Simulation summary

rev-vdW-DF2 run on BSeF (P3m1) finished: Voigt–Reuss–Hill shear modulus = 26.54 GPa, polycrystalline Young's modulus (Hill) = 64.02 GPa, elastic stiffness coefficient c11 = 160.0 GPa, elastic stiffness coefficient c12 = 24.68 GPa, elastic stiffness coefficient c13 = 4.49 GPa